{"formula": "Ir2CuAl4", "sg": "#166", "xc": "HSE06", "lowest optical phonon at the zone centre (negative if imaginary) [cm⁻¹]": 74.46}
{"formula": "Ca3Sn", "sg": "#221", "xc": "PET-OMat-S (machine-learned potential)", "lowest optical phonon at the zone centre (negative if imaginary) [cm⁻¹]": 86.49}
{"formula": "Cr6ZnSi", "sg": "#123", "xc": "PBEsol", "remark": "doubtful", "lowest optical phonon at the zone centre (negative if imaginary) [cm⁻¹]": 127.0}
{"formula": "NbMoN", "sg": "P4/nmm", "xc": "HISS", "lowest optical phonon at the zone centre (negative if imaginary) [cm⁻¹]": 150.7}